DFT results

compound	symmetry	case	functional	remark	result
ordered Ga0.25Al0.75P	P-43m	Si_{i}, an ordered alloy	r²SCAN	the guest may have taken a host atom's site	QTAIM charge of the Si atom with the defect in the +4 charge state 2.01 e
Si on Mo's site in a stack of monoclinic HfO2(010) between Mo(110) electrodes	-	in the electrode's outer plane at interface 1, at a site bonded to 10 Mo + 1 O, 9.4×10¹³ per cm²	LAK	one site in one model	Bader charge of the Si atom -0.77 e
ordered GeSe0.25S0.75	P-1	Si_{S}, an ordered alloy, on the 2i site with 3 Ge neighbours at a mean 2.44 Å	r²SCAN+rVV10	-	QTAIM charge of the Si atom with the defect in the +4 charge state 0.86 e; QTAIM charge of the Si atom with the defect in the +2 charge state 0.81 e; QTAIM charge of the Si atom with the defect in the 0 charge state 0.22 e; QTAIM charge of the Si atom with the defect in the -1 charge state -0.04 e; QTAIM charge of the Si atom with the defect in the -2 charge state -0.12 e